Simulation summary

Calculations on trigonal Se (space group P3121) (+4.5% shear strain between [11-20] and [0001]) with HSE06+D3 yield an onset of strong absorption (10 per μm) of 2.640 eV, a reflectance at 589 nm of 24.45 %, a refractive index at 589 nm of 2.957, an extinction coefficient at 589 nm of 0.002, a refractive index at 193 nm of 1.897 and an extinction coefficient at 193 nm of 0.964. In experiments on unstrained Se (hexagonal, P3121), the refractive index is 2.5 (in the basal plane, absorption-edge study).
With GGA-PBEsol, we obtain for K2CdSnCl6 (space group R3) a bulk modulus of 28 GPa.
Calculations on Ge1 Ni2 S4 (space group No. 227) with GGA-PBEsol (remark: without LO-TO splitting) yield a top optical phonon of 341 cm-1.
With TM, we obtain for As1 Mn2 Rh3 (space group No. 164) an energy of formation of -0.34 eV/atom.